DFT results

Compound; Case; Functional; F–Ga bond length [angstrom]; H···A hydrogen-bond length (accepted from N) [angstrom]
GaN(10-10), with one F on each top Ga and one H on each top N; "surface F atom (bonded to Ga; accepting an H bond from N; level with the surface's top heavy atom; one of 6 alike)"; r2SCAN+rVV10; 1.77; 2.19